Simulation summary

| compound | space group | theory | remark | magnetic moment per atom [μB/atom] |
|---|---|---|---|---|
| Bi1 Gd1 O3 | P6₃/mmc | r²SCAN | the magnetic order is undecided | 1.40 |
| Cu3 Fe1 O9 Rh4 | P6̄m2 | r²SCAN+U | the magnetic order is undecided | 0.10 |
| In2 Mo1 O5 | I4̄ | r²SCAN+U | - | 0.25 |
| O5 Sr3 Ta1 | P4/mmm | r²SCAN | - | 0.00 |